DFT results

Crystal & Space group & Case & Theory & Remark & Result & lab value \\
\hline
Ag$_3$ClI$_2$ & Imm2 & - & DFT-HSE06 & - & calculated band gap E$_g$ 2.44 eV & - \\
K2Se5 & C2/m & at 2 GPa & MACE-MPA-0 (machine-learned potential) & - & volume per atom 28.1 A^3/atom & - \\
NaLi2AcP2 & P-3m1 & +1.6% uniaxial strain along [0001], other dimensions held & DFT-PBEsol & - & strong-absorption onset (α = 10 μm⁻¹) 1.414 eV; R at 589 nm 37.81 %; optical constant n at 589 nm 3.637; k (589 nm) 1.374; optical constant n at 193 nm 1.046; k (193 nm) 2.260 & - \\
ZnSe (zinc selenide) & P6$_3$/mmc & - & DFT-r2SCAN & - & mass density 6.321 g/cm3; average nearest-neighbor distance 2.667 Å; unit-cell parameter a 3.780 Å; lattice parameter c 6.129 Å; minimum pair distance r$_{min}$ around Zn sites 2.667 Å & ZnSe (F-43m): density 5.26 g/cm³ (300 K) \\
CsAlAsH & P3m1 & +2.4% biaxial strain in (0001), no Poisson relaxation & SCAN & - & m$_e$* 0.18 m₀ & - \\
Rb$_2$LaBiTe$_4$ & P2/m & under 1 GPa pressure & DFT-PBEsol & - & calculated band gap E$_g$ 1.44 eV & - \\
Hf$_6$ZnAl$_5$ & Cmmm & - & DFT-PBEsol & - & volume per atom 18.1 A^3/atom & - \\
BTe & Fmm2 & - & rev-vdW-DF2 & - & volume per atom 21.1 A^3/atom & - \\
Ba4P2S & Fd-3m & - & DFT-r2SCAN & - & Poisson's ratio (Voigt–Reuss–Hill average) 0.400 & - \\
USb$_2$ (uranium diantimonide) & Pnma & - & DFT-HSE06 & - & net magnetization 0.69 Bohr magnetons per atom & - \\
NpGa$_3$ & P4/mmm & +2.25% strain along [110], no Poisson relaxation & DFT-PBEsol & not the ground state & average nearest-neighbor distance 2.957 Å; shortest bond length from Np to its first coordination sphere 2.957 Å; maximum first-shell Np–neighbour separation r$_{max}$ 3.023 Å & - \\
Ga$_3$AlAsSb$_3$ & R3m & - & SevenNet-l3i5 (machine-learned potential) & - & E$_f$ -0.18 eV per atom & - \\
AlO (aluminium monoxide) & Imm2 & (010)-plane biaxial strain: -1% & DFT-PBEsol & - & calculated direct band gap 2.313 eV & - \\
MnCoSn2 & P6/mmm & spins parallel & DFT-PBEsol & - & unit-cell parameter a 5.269 Å; lattice parameter c 8.553 Å; mass density 8.512 g/cm3; average nearest-neighbor distance 2.599 Å & - \\
KIn$_3$P$_2$Te$_2$ & P$\bar{4}$m2 & - & DFT-r2SCAN & - & volume per atom 33.6 A^3/atom & - \\
PdAl2 & Fm-3m & -1.5% biaxial strain in the (110) plane & DFT-r2SCAN & - & mass density 5.256 g/cm3; average nearest-neighbor distance 2.533 Å; shortest bond length from Pd to its first coordination sphere 2.533 Å; maximum first-shell Pd–neighbour separation r$_{max}$ 2.556 Å; (110) out-of-plane strain 1.596 % & - \\
YP5 & P21/m & - & AM05 & doubtful: the gap is so narrow that the bands may be crossed or inverted & calculated band gap E$_g$ 0.10 eV & - \\
La$_4$PdAg$_3$ & Pmm2 & - & TASK & - & near-Fermi-level density of states (DOS, window half-width ≈ 0.2 eV) 0.742 states/eV per atom & - \\
CdHgSSe & Ima2 & - & DFT-PBEsol & - & energy per atom referenced to the Pmm2 atomic arrangement -0.513 meV atom⁻¹ & - \\
NbVReMoB4 & Amm2 & - & DFT-PBEsol & - & volume per atom 10.0 A^3/atom & - \\
GeCu2O4 & C2/c & - & PBEsol+DMFT & - & largest long-lived d-shell local moment in the paramagnetic state 0.858 μ_B; maximum short-time (τ = 0) d-shell moment 0.940 μ_B & - \\
SO$_3$ (sulphur trioxide) & P2$_1$/c & under +6.75% shear between [001] and [010] & rev-vdW-DF2 & - & directionally averaged hole effective mass (harmonic mean) 3.772 m₀; median of the energy distribution of optical transitions 10.13 eV; energy relative to the unstrained structure 1.668 meV atom⁻¹; τ$_{shear}$ 0.600 GPa & - \\
AuZn$_2$Ge & P4/mmm & - & PBEsol+D3(BJ) & - & E$_f$ -0.01 eV per atom & - \\
CsYbO$_2$ & R$\bar{3}$m & - & MACE-MPA-0 (machine-learned potential) & doubtful: it relaxed to a cell whose proportions differ from the given one's by over 8% & arithmetic mean of the Voigt and Reuss shear moduli 24.03 GPa; Hill Young's modulus E$_H$ 62.70 GPa; second-order elastic constant C$_{11}$ 98.00 GPa; second-order elastic constant C$_{12}$ 39.28 GPa; second-order elastic constant C$_{13}$ 30.17 GPa; second-order elastic constant C$_{33}$ 88.58 GPa & - \\
CsBe$_2$I$_5$ & C2 & - & DFT-r2SCAN & - & K$_0$ 10 GPa & - \\
TaFeN$_4$ & P2$_1$2$_1$2 & at the lattice parameters of FeRuN$_4$ & HSEsol & - & near-Fermi-level density of states (DOS, window half-width ≈ 0.4 eV) 0.238 states/eV per atom & - \\
Hf$_4$Pt$_3$Au & Pm & - & DFT-PBEsol & - & near-Fermi-level density of states (DOS, window half-width ≈ 0.2 eV) 0.496 states/eV per atom; arithmetic mean of the Voigt and Reuss shear moduli 55.62 GPa; Hill Young's modulus E$_H$ 151.6 GPa; Poisson's ratio (Voigt–Reuss–Hill average) 0.363; isotropic aggregate V$_P$ 3.934 km s⁻¹; transverse elastic wave velocity in the polycrystal 1.826 km s⁻¹ & - \\
VCrC & P$\bar{3}$1m & - & SevenNet-l3i5 (machine-learned potential) & - & E$_f$ -0.35 eV per atom & - \\
Cu$_7$Ag$_2$ & P$\bar{3}$1m & under +3% shear between [0001] and [1$\bar{1}$00] & DFT-r2SCAN & doubtful & near-Fermi-level density of states (DOS, window half-width ≈ 0.2 eV) 0.254 states/eV per atom & - \\
Hf$_2$ZrScNb$_4$ & Cm & - & DFT-r2SCAN & - & volume per atom 20.4 A^3/atom & - \\
pyrochlore calcium pyrotantalate & - & +1.6% [111] uniaxial strain & HSEsol & - & calculated direct band gap 3.692 eV & - \\
Ag$_2$CdSnSSe$_3$ & Aem2 & - & PET-OMAD-S (machine-learned potential) & - & volume per atom 26.4 A^3/atom & - \\